{"formula": "reaction Al(N(CH3)2)I2* → Al(N(CH3)2)I* + I* on Al-terminated θ-CuAl2(001)", "xc": "harmonic transition-state theory on r2SCAN+rVV10//rev-vdW-DF2", "remark": "the same calculation in rev-vdW-DF2 missed its lab check on barriers", "200 °C forward rate constant, log10(k/s⁻¹)": 10.2, "300 °C forward rate constant, log10(k/s⁻¹)": 10.6, "400 °C forward rate constant, log10(k/s⁻¹)": 10.9, "log10(k_rev/s⁻¹) at 300 °C, per site at unit coverages": 8.6, "reactive sticking coefficient at 300 °C (log10)": 0.0}
{"formula": "cyclo[C(C)CCCCHCH]* → CC(C)CHCHCC* on Ru(10-15)", "xc": "harmonic transition-state theory on RPBE//rev-vdW-DF2", "200 °C forward rate constant, log10(k/s⁻¹)": 6.2, "300 °C forward rate constant, log10(k/s⁻¹)": 7.5, "400 °C forward rate constant, log10(k/s⁻¹)": 8.4, "log10 k_b(300 °C) in s⁻¹, backward reaction": -0.8}
{"formula": "CF₃C(O)CC(CF₃)O(a) → CC(CF₃)O(a) + CF₃CO(a) on the rhodium (111) surface", "xc": "harmonic transition-state theory on rev-vdW-DF2", "remark": "this method missed its lab check on barriers", "200 °C forward rate constant, log10(k/s⁻¹)": 6.4, "300 °C forward rate constant, log10(k/s⁻¹)": 7.5, "400 °C forward rate constant, log10(k/s⁻¹)": 8.3, "log10(k_rev/s⁻¹) at 300 °C, per site at unit coverages": 4.4}
{"formula": "reaction acac* → CH3C(CH)O* + CH3CO* on Cu(111)", "case": "acac: acetylacetonate", "xc": "harmonic transition-state theory on optB88-vdW//rev-vdW-DF2", "remark": "the same calculation in rev-vdW-DF2 missed its lab check on barriers", "200 °C forward rate constant, log10(k/s⁻¹)": -2.0, "300 °C forward rate constant, log10(k/s⁻¹)": 0.5, "400 °C forward rate constant, log10(k/s⁻¹)": 2.2, "log10(k_rev/s⁻¹) at 300 °C, per site at unit coverages": 9.6}
{"formula": "the reaction NHN* → NH* + N* on Mo/N-terminated β-Mo2N(001)", "xc": "harmonic transition-state theory on RPBE//rev-vdW-DF2", "200 °C forward rate constant, log10(k/s⁻¹)": 2.8, "300 °C forward rate constant, log10(k/s⁻¹)": 4.7, "400 °C forward rate constant, log10(k/s⁻¹)": 6.0, "log10(k_rev/s⁻¹) at 300 °C, per site at unit coverages": -7.4}
{"formula": "dissociation of adsorbed SiHCl into SiH* and Cl* on Si-terminated TaSi₂(10-12)", "xc": "harmonic transition-state theory on r2SCAN+rVV10//rev-vdW-DF2", "remark": "the same calculation in rev-vdW-DF2 missed its lab check on barriers", "200 °C forward rate constant, log10(k/s⁻¹)": 4.8, "300 °C forward rate constant, log10(k/s⁻¹)": 6.2, "400 °C forward rate constant, log10(k/s⁻¹)": 7.3, "log10(k_rev/s⁻¹) at 300 °C, per site at unit coverages": 2.5}
{"formula": "reaction dmap* → CH3N(CH3)CHCH(CH3)O* + H* on Si-terminated NiSi2(111)", "case": "dmap: 1-dimethylamino-2-propoxide", "xc": "harmonic transition-state theory on optB88-vdW//rev-vdW-DF2", "remark": "the same calculation in rev-vdW-DF2 missed its lab check on barriers; the barrier may be too low, as DFT didn't follow the whole path", "200 °C forward rate constant, log10(k/s⁻¹)": 1.2, "300 °C forward rate constant, log10(k/s⁻¹)": 3.6, "400 °C forward rate constant, log10(k/s⁻¹)": 5.2, "log10(k_rev/s⁻¹) at 300 °C, per site at unit coverages": 6.4}
{"formula": "CH₂NCH* dissociation to CH₂* and HCN* on the mixed Ni/Si termination of NiSi(010) (b < a < c setting)", "xc": "harmonic transition-state theory on r2SCAN+rVV10//rev-vdW-DF2", "remark": "the same calculation in rev-vdW-DF2 missed its lab check on barriers", "200 °C forward rate constant, log10(k/s⁻¹)": 0.4, "300 °C forward rate constant, log10(k/s⁻¹)": 2.8, "400 °C forward rate constant, log10(k/s⁻¹)": 4.4, "log10(k_rev/s⁻¹) at 300 °C, per site at unit coverages": -1.7}
{"formula": "Langmuir–Hinshelwood step H₂O* + F* → HF* + OH* on the (111) surface of Ir precovered with 13.6 F per nm²", "case": "surface cell area 1.03 nm²", "xc": "harmonic transition-state theory on rev-vdW-DF2", "remark": "this method missed its lab check on clean surfaces' barriers; the barrier may be too low, as DFT didn't follow the whole path; may be too fast, as any rise to the separated fragments isn't counted", "log10 of the forward reaction rate per site in s⁻¹ at unit coverages and 200 °C": 7.3, "log10 of the forward reaction rate per site in s⁻¹ at unit coverages and 300 °C": 8.4, "log10 of the forward reaction rate per site in s⁻¹ at unit coverages and 400 °C": 9.1}
{"formula": "reaction AlBr* → Al* + Br* on Al-terminated γ-TiAl(110)", "xc": "harmonic transition-state theory on rev-vdW-DF2", "remark": "this method missed its lab check on barriers", "200 °C forward rate constant, log10(k/s⁻¹)": 3.2, "300 °C forward rate constant, log10(k/s⁻¹)": 4.8, "400 °C forward rate constant, log10(k/s⁻¹)": 5.9, "log10(k_rev/s⁻¹) at 300 °C, per site at unit coverages": 11.4, "reactive sticking coefficient at 300 °C (log10)": 0.0}
{"formula": "reaction Mo((CH3)3CN)2Cl* → Mo((CH3)3CN)2* + Cl* on Mo(110)", "xc": "harmonic transition-state theory on r2SCAN+rVV10//rev-vdW-DF2", "remark": "the same calculation in rev-vdW-DF2 missed its lab check on barriers; the barrier may be too low, as DFT didn't follow the whole path", "200 °C forward rate constant, log10(k/s⁻¹)": 11.3, "300 °C forward rate constant, log10(k/s⁻¹)": 11.5, "400 °C forward rate constant, log10(k/s⁻¹)": 11.6}
{"formula": "the reaction PO* → O* + P* on Si-terminated CoSi2(111)", "xc": "harmonic transition-state theory on rev-vdW-DF2", "remark": "this method missed its lab check on barriers", "200 °C forward rate constant, log10(k/s⁻¹)": 3.8, "300 °C forward rate constant, log10(k/s⁻¹)": 5.4, "400 °C forward rate constant, log10(k/s⁻¹)": 6.5, "log10(k_rev/s⁻¹) at 300 °C, per site at unit coverages": 9.4}
{"formula": "dissociation of adsorbed AlH(CH₃)₂Cl into Al(CH₃)₂Cl* and H* on Al-terminated RuAl(100)", "xc": "harmonic transition-state theory on optB88-vdW//rev-vdW-DF2", "remark": "the same calculation in rev-vdW-DF2 missed its lab check on barriers", "200 °C forward rate constant, log10(k/s⁻¹)": 6.6, "300 °C forward rate constant, log10(k/s⁻¹)": 7.7, "400 °C forward rate constant, log10(k/s⁻¹)": 8.5, "log10(k_rev/s⁻¹) at 300 °C, per site at unit coverages": 9.9}
{"formula": "the reaction Ti(NH3)F* → Ti(NH2)(HF)* on N/Ti-terminated TiN(100)", "xc": "harmonic transition-state theory on r2SCAN+rVV10//rev-vdW-DF2", "remark": "the same calculation in rev-vdW-DF2 missed its lab check on barriers; only an estimate, as no saddle converged; a reactant or product has no intact minimum", "200 °C forward rate constant, log10(k/s⁻¹)": -3.5, "300 °C forward rate constant, log10(k/s⁻¹)": -0.5, "400 °C forward rate constant, log10(k/s⁻¹)": 1.7}
{"formula": "Al(CH₃)Cl* → Al(CH₃)* + Cl* on Al/Ir-terminated IrAl(110)", "xc": "harmonic transition-state theory on RPBE//rev-vdW-DF2", "200 °C forward rate constant, log10(k/s⁻¹)": 9.8, "300 °C forward rate constant, log10(k/s⁻¹)": 10.3, "400 °C forward rate constant, log10(k/s⁻¹)": 10.6, "log10(k_rev/s⁻¹) at 300 °C, per site at unit coverages": 11.0}
{"formula": "splitting of cyclo[CH(SiI)CHCHCHCH] into cyclo[CH(Si)CHCHCHCH] and atomic iodine on silicon-terminated MnP-type RhSi(011) (all species adsorbed, axes b < a < c)", "xc": "harmonic transition-state theory on rev-vdW-DF2", "remark": "this method missed its lab check on barriers; the saddle has no imaginary mode on a rigid slab", "200 °C forward rate constant, log10(k/s⁻¹)": 7.6, "300 °C forward rate constant, log10(k/s⁻¹)": 8.5, "400 °C forward rate constant, log10(k/s⁻¹)": 9.1, "log10(k_rev/s⁻¹) at 300 °C, per site at unit coverages": 11.2}
{"formula": "the reaction SiHF3* → SiF3* + H* on Si-terminated tetragonal MoSi2(112)", "xc": "harmonic transition-state theory on rev-vdW-DF2", "remark": "this method missed its lab check on barriers", "200 °C forward rate constant, log10(k/s⁻¹)": 5.1, "300 °C forward rate constant, log10(k/s⁻¹)": 6.2, "400 °C forward rate constant, log10(k/s⁻¹)": 7.0, "log10(k_rev/s⁻¹) at 300 °C, per site at unit coverages": -1.7, "reactive sticking coefficient at 300 °C (log10)": -7.1}
{"formula": "reaction Al(C2H5)2(Cp)* → Al(C2H5)(Cp)* + C2H5* on Al/Rh-terminated RhAl(110)", "xc": "harmonic transition-state theory on r2SCAN+rVV10//rev-vdW-DF2", "remark": "the same calculation in rev-vdW-DF2 missed its lab check on barriers", "200 °C forward rate constant, log10(k/s⁻¹)": 10.8, "300 °C forward rate constant, log10(k/s⁻¹)": 11.2, "400 °C forward rate constant, log10(k/s⁻¹)": 11.5, "log10(k_rev/s⁻¹) at 300 °C, per site at unit coverages": 9.2, "reactive sticking coefficient at 300 °C (log10)": 0.0}
{"formula": "scission of surface-bound H₂ to 2 surface-bound H atoms on the Al/Sc termination of Al₃Sc(111)", "xc": "harmonic transition-state theory on RPBE//rev-vdW-DF2", "remark": "DFT didn't follow the whole path", "200 °C forward rate constant, log10(k/s⁻¹)": 7.6, "300 °C forward rate constant, log10(k/s⁻¹)": 8.4, "400 °C forward rate constant, log10(k/s⁻¹)": 8.9, "log10(k_rev/s⁻¹) at 300 °C, per site at unit coverages": 4.4, "reactive sticking coefficient at 300 °C (log10)": -5.4}
{"formula": "reaction B2* → 2 B* on Ru/Si-terminated CsCl-type RuSi(110)", "xc": "harmonic transition-state theory on RPBE//rev-vdW-DF2", "200 °C forward rate constant, log10(k/s⁻¹)": 5.4, "300 °C forward rate constant, log10(k/s⁻¹)": 6.8, "400 °C forward rate constant, log10(k/s⁻¹)": 7.7, "log10(k_rev/s⁻¹) at 300 °C, per site at unit coverages": 11.5}
{"formula": "the reaction SiBr* + H* → HBr* + Si* on Si-terminated NbSi2(10-12)", "xc": "harmonic transition-state theory on rev-vdW-DF2", "remark": "this method missed its lab check on barriers; the saddle has no imaginary mode on a rigid slab", "log10 of the forward reaction rate per site in s⁻¹ at unit coverages and 200 °C": -6.6, "log10 of the forward reaction rate per site in s⁻¹ at unit coverages and 300 °C": -3.2, "log10 of the forward reaction rate per site in s⁻¹ at unit coverages and 400 °C": -0.8, "log10(k_rev/s⁻¹) at 300 °C, per site at unit coverages": 9.7}
{"formula": "the reaction NH3* + F* → NH2* + HF* on Co(0001)", "xc": "harmonic transition-state theory on r2SCAN+rVV10//rev-vdW-DF2", "remark": "the same calculation in rev-vdW-DF2 missed its lab check on barriers", "log10 of the forward reaction rate per site in s⁻¹ at unit coverages and 200 °C": 2.5, "log10 of the forward reaction rate per site in s⁻¹ at unit coverages and 300 °C": 4.3, "log10 of the forward reaction rate per site in s⁻¹ at unit coverages and 400 °C": 5.5, "log10(k_rev/s⁻¹) at 300 °C, per site at unit coverages": 12.2}
{"formula": "SiBr₄* dissociation into SiBr₃* and Br* on the Si-terminated C49-TiSi₂(021) surface (a < c < b)", "xc": "harmonic transition-state theory on r2SCAN+rVV10//rev-vdW-DF2", "remark": "the same calculation in rev-vdW-DF2 missed its lab check on barriers", "200 °C forward rate constant, log10(k/s⁻¹)": 8.4, "300 °C forward rate constant, log10(k/s⁻¹)": 9.2, "400 °C forward rate constant, log10(k/s⁻¹)": 9.8, "log10(k_rev/s⁻¹) at 300 °C, per site at unit coverages": -4.3, "reactive sticking coefficient at 300 °C (log10)": -3.9}
{"formula": "surface reaction SiClI₃* → SiClI₂* + I* on the Ni-terminated δ-Ni₂Si(100) surface (axes b < a < c)", "xc": "harmonic transition-state theory on r2SCAN+rVV10//rev-vdW-DF2", "remark": "the same calculation in rev-vdW-DF2 missed its lab check on barriers; the saddle has no imaginary mode on a rigid slab; the barrier may be too low, as DFT didn't follow the whole path; the saddle is mainly another motion than the bond's breaking", "200 °C forward rate constant, log10(k/s⁻¹)": 11.5, "300 °C forward rate constant, log10(k/s⁻¹)": 11.7, "400 °C forward rate constant, log10(k/s⁻¹)": 11.9, "reactive sticking coefficient at 300 °C (log10)": 0.0}